Computed values

GaS (No. 166), 2D sheet, 3-layer stack | SevenNet-0+D3(BJ) (machine-learned potential) | cleavage energy: 0.3 J/m2
rutile IrO<sub>2</sub>(001), film 8.0 angstroms in thickness | PBE | nearest-neighbor distance averaged over all atoms: 1.932 Å | separation of the film's two opposite outermost atomic planes: 6.359 Å | min. internuclear distance: 1.897 Å